First-principles data

rhombohedral perovskite LaAlO3
functional: SCAN
formation enthalpy: -3.67 eV atom⁻¹
experiment: formation enthalpy -3588 kJ/mol for La2Al2O6 (298 K)